{"compound": "amorphous In-Ga-Zn-O (In:Ga:Zn = 2:1:2)", "system": "O atom (of a hydroxyl; neighbours Zn at 2.09 Å (which has 4 O), In at 2.19 Å (6 O), In at 2.20 Å (6 O); H at 0.998 Å; 1.0 Å from the defect) at interstitial H (charge +1; as a hydroxyl; nearest metals In at 2.6 Å, Zn at 2.7 Å, In at 2.7 Å, In at 2.7 Å and In at 2.8 Å)", "method": "r2SCAN with a full core hole", "remark": "such values missed their lab check; a learned potential made the glass", "shift of the onset of the O K-edge absorption (relative to the same atom without the defect) [eV]": 2.21, "shift of the centroid of the O K-edge absorption (relative to the same atom without the defect) [eV]": 1.25}
{"compound": "the gas-phase dissociative ionization e⁻ + La(tBu)Cl2 → La(tBu)Cl⁺ (rearranged) + Cl + 2 e⁻", "method": "ωB97M-V//ωB97X-D3(BJ)", "remark": "not checked against measurements", "thermochemical threshold energy at 0 K [eV]": 10.46}
{"compound": "amorphous In-Ga-Zn oxide (In:Ga:Zn = 4:2:3)", "system": "O atom (neighbours Zn at 1.96 Å (which has 4 O), Ga at 2.02 Å (3 O), Zn at 2.06 Å (4 O), In at 2.09 Å (6 O); 3.17 Å from the defect) at an O vacancy holding one H (charge -1; as H on metal; the missing O was bonded to 1 In, 1 Ga and 1 Zn; nearest metals Ga at 1.4 Å, In at 1.8 Å, Zn at 2.2 Å, In at 3.2 Å and Zn at 3.3 Å)", "method": "HSE06 on r2SCAN geometries", "remark": "such values missed their lab check; a learned potential made the glass; it may ionize in a larger cell; metals trap two of the electrons, and in HSE06 such forms are almost never as stable as charge +1", "quadrupole coupling C_Q of ¹⁷O [MHz]": 2.07, "field-gradient asymmetry η": 0.79}
{"compound": "hexagonal Laves phase MgIr2", "system": "structure optimized with r2SCAN", "method": "HSE06 + Boltzmann transport with a constant mean free path", "remark": "the same calculation in r2SCAN missed its lab check", "apparent carrier density from the size of the mean Hall coefficient at 295 K [×10²² cm⁻³]": 2.43, "Hall mobility at 295 K per nm of mean free path [cm²/(V s)]": 2.43}
{"compound": "an O vacancy with added H and OH near the interface of amorphous SiO2 on amorphous InGaZnO4 (model 2)", "system": "1.7 Å into the amorphous SiO2 from interface 1", "method": "r²SCAN", "remark": "one site in one model; this method missed its lab check", "O-H bond length (charge state 0) [Å]": 0.960, "harmonic O-H stretch wavenumber (charge state 0) [cm-1]": 3848, "anharmonic O-H stretch wavenumber (charge state 0) [cm-1]": 3682, "harmonic O-D stretch wavenumber (charge state 0) [cm-1]": 2801, "anharmonic O-D stretch wavenumber (charge state 0) [cm-1]": 2712}
{"compound": "Si-Si cleavage reaction between F⁻(aq) and the Si(SiH3)2(OH)-SiH3 cluster model of silicon", "system": "6 additional explicit water molecules, 1 M etchant, associative mechanism", "method": "LC-ωPBE-D3(BJ)/SMD//B3LYP-D4", "remark": "this method missed its lab check", "Gibbs energy of the reactant complex relative to the separated reactants (25 °C) [kJ/mol]": 16.9, "Gibbs energy of the first transition state relative to the separated reactants (Si-F forms, 25 °C) [kJ/mol]": 55.3, "Gibbs energy of the first intermediate relative to the separated reactants (adduct, 25 °C) [kJ/mol]": 41.7, "Gibbs energy of the second intermediate relative to the separated reactants (with the bond broken and a new group on the center, 25 °C) [kJ/mol]": 74.4, "Gibbs energy of the product complex relative to the separated reactants (25 °C) [kJ/mol]": -54.4}
{"compound": "θ-TaN", "system": "substitutional silver on the tantalum site", "method": "RPBE", "remark": "not checked against measurements", "lowest principal value of the elastic dipole (positive if it expands the crystal) [eV]": -1.4, "middle principal value of the elastic dipole (positive if it expands the crystal) [eV]": 9.0, "highest principal value of the elastic dipole (positive if it expands the crystal) [eV]": 9.0}
{"compound": "the reaction CH3CHC(O)CCHCHC* + O* → CH3CC(O)CCHCHC* + OH* on Ir(111)", "method": "RPBE//rev-vdW-DF2", "remark": "not checked against measurements", "reaction energy (each species adsorbed separately) [eV]": 0.15}
{"compound": "I2* on Si-terminated CoSi2(111)", "method": "detailed balance with unit sticking on r2SCAN+rVV10//rev-vdW-DF2", "remark": "the same calculation in rev-vdW-DF2 missed its lab check on binding energies; some starts fell apart, so it may be short-lived", "log10 of the desorption rate constant in s⁻¹ (200 °C)": 3.2, "log10 of the desorption rate constant in s⁻¹ (300 °C)": 5.3, "log10 of the desorption rate constant in s⁻¹ (400 °C)": 6.7}
{"compound": "T-phase (P42/nmc) Hf0.5Zr0.5O2 (101) film with 5 layers of metal ions and vacuum on both sides", "system": "indices in the a, b, c = 3.6, 3.6, 5.2 Å setting, Hf/Zr alternating plane by plane, after adsorption of 1 HF per side per 45 Å² cell", "method": "r2SCAN+rVV10", "remark": "not checked against measurements; sensitive to the arrangement of H", "mean cation Bader charge in cation layer 1 (counted from the face with the higher vacuum level) [e]": 2.67, "mean cation Bader charge in cation layer 2 (counted from the face with the higher vacuum level) [e]": 2.68, "mean cation Bader charge in cation layer 3 (counted from the face with the higher vacuum level) [e]": 2.68, "mean cation Bader charge in cation layer 4 (counted from the face with the higher vacuum level) [e]": 2.68, "mean cation Bader charge in cation layer 5 (counted from the face with the higher vacuum level) [e]": 2.68}
{"compound": "bond scission of adsorbed Al(C2H5)Cl2 that gives AlCl2* and C2H5* on the Al-terminated (110) surface of Al3Ti", "method": "RPBE//rev-vdW-DF2", "remark": "this method puts whole depositions too far uphill", "reaction energy (each species adsorbed separately) [eV]": 0.20}
{"compound": "atomic Si on the Al-terminated θ-CuAl2(001) surface", "system": "Si coverage 1.4 atoms/nm², lowest-energy site", "method": "r2SCAN+rVV10 on rescaled rev-vdW-DF2 geometries", "remark": "the same calculation in rev-vdW-DF2 missed its lab check on pure metals", "adsorption energy (Si taken from solid Si, negative if exothermic) [eV]": 0.04}